DFT results

Mo-Al compound MoAl3 (C2/m) | DFT (r2SCAN) | R(450 nm) 52 % | R(550 nm) 51 % | R(633 nm) 50 % | R(650 nm) 50 %
Al2 Ir2 Pd1 Zn1 Zr3 (Amm2) | DFT (r2SCAN) | R(450 nm) 53 % | R(550 nm) 57 % | R(633 nm) 56 % | R(650 nm) 56 %
KAuIn3 (I4mm) | DFT (r2SCAN) | R(450 nm) 59 % | R(550 nm) 61 % | R(633 nm) 64 % | R(650 nm) 65 %
Fe2 Ga1 In1 Rh2 Ti2 (P-4m2) | DFT (r2SCAN) | R(450 nm) 53 % | R(550 nm) 49 % | R(633 nm) 49 % | R(650 nm) 50 %